Computed values

Within LAK on r²SCAN geometries, a Zn atom (with a share of the trapped electrons; neighbours O at 1.99, 2.12 and 2.15 Å; nearest metal Zn at 2.50 Å; 1.81 Å from the defect) at an O vacancy holding one H (charge -1; as H on metal; the missing O was bonded to 1 In, 1 Ga and 2 Zn; nearest metals Zn at 1.7 Å, Zn at 1.8 Å, Ga at 1.8 Å, In at 2.6 Å and Zn at 3.3 Å) in InGaZnO4 (amorphous, quench rate = 270 K/ps) (remark: such values missed their lab check; a learned potential made the glass; it may ionize in a larger cell; metals trap two of the electrons, and in HSE06 such forms are almost never as stable as charge +1) is found to have a quadrupole coupling C_Q of ⁶⁷Zn of -17.5 MHz and a field-gradient asymmetry η of 0.73.